Computed values

crystal, space group, system, functional, remark, result
orthorhombic CaZrO3, Pnma, -, GGA-PBEsol, -, ε(0) (at 0 K) 40
Σ5 (310)[001] symmetric tilt coincidence-site-lattice boundary in CsCl-type IrAl with Ru occupying the Ir site, -, one solute per 0.85 nm² of boundary area, RPBE, not checked against measurements, "lowest segregation energy, referenced to a substitutional site in bulk IrAl (negative values favour segregation) 0.28 eV"
gas-phase DI process e⁻ + W(CO)₃(PH₃) → 2e⁻ + W(CO)₂(PH₃)⁺ + CO, -, -, r2SCAN-D4//ωB97X-D3(BJ), not checked against measurements; a ground state's spin is unsure, thermochemical threshold at 0 K 9.81 eV
"InGaZnO₄ (amorphous, low density, 4.75 g/cm³)", -, "O atom (bonded to 1 In, 1 Ga and 1 Zn; 2.85 Å from the defect) at interstitial H (charge -1; as H on metal; nearest metals Zn at 1.6 Å, In at 2.1 Å, Zn at 2.1 Å, Ga at 3.0 Å and In at 3.2 Å)", HSE06 on r2SCAN geometries, such values missed their lab check; a learned potential made the glass; usually not the lowest form at this charge, ¹⁷O QCC (C_Q) 5.39 MHz
titanium monosilicide (TiSi), "Pnma, no. 62", "(1 0 0) face, outer planes as cut: Si/Si/Ti/Ti at depths of 0.0/0.6/1.4/2.4 Å, axes: 6.5 × 3.6 × 5.0 Å", RPBE//rev-vdW-DF2, not checked against measurements, workfunction 4.8 eV
"MeCHO adsorbed on diamond(100)-(2×1), with one H on each dimer atom", -, "coverage 0.99 per nm², intact", r2SCAN+rVV10, not checked against measurements, adsorption energy (negative if bound) -0.26 eV
zincblende Al₀.₈₃Sc₀.₁₇N with 12.5% In cation substitution, -, "no applied stress, one SQS realization with cell contents Al₃₄Sc₈In₆N₄₈", GGA-PBEsol, not checked against measurements, energy relative to the wurtzite-type (B4) structure 57.9 meV per formula unit
amorphous AlOF, -, "reaction Al* + F* + HCOOH(g) → Al(HCOO)* + HF(g) at a top Al atom (originally bonded to 4 F and 2 O), in a rebuilt form of the surface, 1.39 nm² cell", r2SCAN+rVV10, not checked against measurements; one site of one small amorphous model, reaction energy of the ligand's uptake -0.78 eV
gaseous RhMe(CO)4, -, name: tetracarbonyl(methyl)rhodium, binary-encounter-Bethe (BEB) theory on Hartree-Fock orbitals with an ωB97M-V threshold, not checked against measurements; Hartree-Fock's electronic state may differ from DFT's, total electron-impact ionization cross section Q_ion(10 eV) 0.320 Å²; total electron-impact ionization cross section Q_ion(12 eV) 0.935 Å²; total electron-impact ionization cross section Q_ion(15 eV) 2.13 Å²; total electron-impact ionization cross section Q_ion(20 eV) 4.83 Å²; total electron-impact ionization cross section Q_ion(30 eV) 10.5 Å²; total electron-impact ionization cross section Q_ion(50 eV) 16.0 Å²
"amorphous multicomponent oxide with In, Ga and Zn cations in a mole ratio of 4:2:3", -, "mean spectrum of 32 random O atoms, non-defective, convolved with a 1 eV broadening function, energies calibrated using the peak observed for ZnO", LAK with a full core hole on r2SCAN geometries, not checked against measurements; a learned potential made the glass, O K-edge peak absorption cross section (single peak) 0.85 Mb
gas-phase dissociative ionization e⁻ + TaF5(py) → TaF5 + pyridine⁺ + 2 e⁻, -, py: pyridine, PBE0-D3(BJ)//ωB97X-D3(BJ), not checked against measurements, thermochemical threshold at 0 K 10.33 eV
bare W(110), -, "reaction [C4H10O3P]* + Mo(CO)6 → [C4H10O3P]Mo(CO)5* + CO at a full inhibitor layer of butylphosphonic acid (bound by BuPO3H2 → PC4H10O3* + ½ H2; 5.4 per nm²), less one molecule per cell,, 1.48 nm² cell", r2SCAN+rVV10, not checked against measurements; the reference layer relaxed to a lower form; the separated products may be too high, net reaction energy with reactants and products at infinite separation 1.53 eV
polar Pca2₁ phase of ZrO₂ with 6.25 cat.% Gd and compensating vacancies on 1.56% of O sites, -, "(001) thin film under 0% epitaxial strain, equal biaxial, one Zr₃₀Gd₂O₆₃ SQS supercell, single-domain, Cartesian 1 along the longest lattice vector of the polar cell, 3 along +P with fluorite as the zero of polarization", GGA-PBEsol, not checked against measurements, piezoelectric coefficient e33 -1.16 C/m2; piezoelectric coefficient e31 -0.70 C/m2; piezoelectric coefficient e32 -1.50 C/m2; piezoelectric coefficient e15 -0.05 C/m2; piezoelectric coefficient e24 0.88 C/m2
silver (Ag), "Fm3̄m, no. 225", "freestanding 1.23-nm-thick (100)-oriented thin film, d = 6 ML, current parallel to [001], T = 300 K", r²SCAN, not checked against measurements, "ballistic conductance per unit width 12.7 G₀/nm; Sharvin conductance per unit cross section G_Sh/A 0.797 ×10¹⁵ S/m²; ballistic conductance per area normalized to the bulk value 0.930; conductivity ratio σ/σ_bulk assuming equal, constant relaxation times 0.893"
amorphous GaZnO_x (Ga/Zn = 1/2), -, "O atom (bonded to 2 Ga and 1 Zn at 1.82 to 1.94 Å), melt-quench model no. 2, without defects", LAK on r2SCAN geometries, such values missed their lab check; a learned potential made the glass, ¹⁷O QCC (C_Q) 4.26 MHz
polar Pca2₁ phase of ZrO₂ with 3.12 cat.% Mg and compensating vacancies on 1.56% of O sites, -, "(111) thin film under -1% epitaxial strain, equal biaxial, one Zr₃₁MgO₆₃ SQS supercell, single-domain, Cartesian 1 along the longest lattice vector of the polar cell, 3 along +P with fluorite as the zero of polarization", r2SCAN+rVV10, not checked against measurements, "effective thin-film piezoelectric coefficient d33,f (substrate-clamped, along the surface normal) -2.80 pm/V"
monoclinic β-Ga₂O₃ (C2/m) with 2.5% of the Ga atoms replaced by Ta (9.5×10²⁰ cm⁻³), -, "charge-neutral periodic doping, site bonded to 6 oxygen atoms, cell fixed to the undoped r2SCAN lattice, no spin-orbit interaction", LAK on r2SCAN geometries, the same calculation in HSE06 missed its lab check, theoretical change in E_g on adding as many electrons to the undoped host in jellium -0.005 eV; optical bandgap increase of the undoped host with as many excess electrons in a homogeneous neutralizing background 1.024 eV; optical mass m_opt with the donors replaced by host atoms and jellium at the same free-electron count 0.427 m0; unscreened Drude plasma energy with the dopants replaced by jellium at the same free-electron density 1.75 eV
aqueous-phase [In(C₃H₆NO₃)(H₂O)₄]2+, -, "octahedral, singlet, ligand bound by 1 amine N and 1 carboxyl O, protonated at alcohol O; ligand, in any protonation state: L-serinate", ωB97M-V/SMD//B3LYP-D4 with no outer waters, -, E(HOMO) -10.421 eV; LUMO eigenvalue (state may have diffuse character) 0.005 eV; solvation energy from a continuum solvent model -1034.9 kJ mol⁻¹; dipole moment in the center-of-mass frame 22.01 D
bare (001) face of TiSi₂ in the C54 structure versus a-SiO₂ with an areal OH density of 4.1 nm⁻², -, "initial uptake of MoCl5 after the inhibitor trimethoxy(propyl)silane (100 Pa; a layer with a one-molecule gap in each cell wherever it stays), precursor pressure of 10 Pa", transition-state theory on optB88-vdW//r2SCAN+rVV10 (no better than guessing on published processes), "r2SCAN+rVV10 missed its lab check on sticking probabilities; first steps on ideal surfaces, not a film's selectivity; one patch of a glass that a learned potential made; the slab has a lower form; this approach missed its lab check on selectivity; uptake on SiO2 may be too low; uptake on TiSi2(001) is rough", "lg of the uptake rate on TiSi₂(001) relative to that on SiO₂, at 250 °C 2.3; lg of the uptake rate on TiSi₂(001) relative to that on SiO₂, at 400 °C 2.9; lg of the uptake rate on TiSi₂(001) relative to that on SiO₂, at 550 °C 1.0"
"bare Ru(0001) versus methylated amorphous SiO2 (a model of SiOCH), with 2.8 Si-CH3 and 1.4 OH per nm²", -, "initial uptake of bis(ethylcyclopentadienyl)ruthenium after the inhibitor hexamethyldisilazane (100 Pa; a layer with a one-molecule gap in each cell wherever it stays, which leaves SiOCH with none), precursor at 10 Pa", transition-state theory on rev-vdW-DF2//r2SCAN+rVV10 (no better than guessing on published processes), "this method missed its lab check on sticking probabilities; first steps on ideal surfaces, not a film's selectivity; one patch of a glass that a learned potential made; the limits are for a further step that takes 1 s or no time; the slab may have a lower form; this approach missed its lab check on selectivity; uptake on Ru(0001) may be too high; uptake on SiOCH may be too high", "lower estimate of log10 of the relative uptake rate, Ru(0001) vs. SiOCH, at T = 150 °C 19.1; log10(uptake rate on Ru(0001) / uptake rate on SiOCH) at 150 °C, upper limit 22.0"
a free-standing (001) film of 6 cation layers cut from polar orthorhombic (Pca21) HfO2, -, "polar axis c, 1×2 cell, with 1 × (OH⁻ added on the positive face and H⁺ added on the negative face) per 52 Å² cell", r2SCAN+rVV10, "not checked against measurements; includes the effect of the field from its faces' net charge; rough, as the bare film leaves this phase", "reaction energy relative to the bare film per pair of charges added to the surfaces, with uptake of H₂O (negative if favorable) 0.099 eV"
reaction Pt(CH3)2(Cp)* → Pt(CH3)2* + (Cp)* on Si-terminated PtSi(011) (axes b < a < c), -, -, optB88-vdW//rev-vdW-DF2, this method puts whole depositions too far uphill; a pose with a barely broken bond is lower, ΔE of reaction with adsorbates at infinite separation -0.49 eV
"amorphous multicomponent oxide with In, Ga and Zn cations in a mole ratio of 2:2:1", -, "Zn atom (neighbours O at 1.90, 1.94, 1.97 and 2.01 Å; nearest metal Ga at 2.67 Å; 2.49 Å from the defect) at interstitial H (charge +1; as a hydroxyl; nearest metals Zn at 2.3 Å, Zn at 2.5 Å, In at 2.7 Å, Ga at 2.9 Å and Ga at 3.0 Å)", HSE06 ΔSCF on r2SCAN geometries, "not checked against measurements; a learned potential made the glass; includes a lasting rearrangement of the glass; without the cell's charged background, about 0.2 eV higher per unit of positive charge", Zn 2p BE shift vs. mean Zn BE of the defect-free film 0.34 eV
Sr dissolved interstitially in low-k organosilicate glass (SiCOH) with two CH3 groups for every three Si, -, "charge q = +2, average of all cells", HSE06 on r2SCAN geometries, not checked against measurements; the glass is a bond-switching model, energy barrier to migrate 10 Å from the most stable site 1.58 eV